Calculated properties

Crystal; System; Functional; Total spin-up minus spin-down population of the Mg atoms [electrons]; Total spin-up minus spin-down population of the O atoms [electrons]; Total spin-up minus spin-down population of the Tc atoms [electrons]
MgO; Tc on the Mg site, +3 charge state, total spin 1, point group close to D4h; PBEsol on HSE06 geometries; 0.04; 0.54; 1.42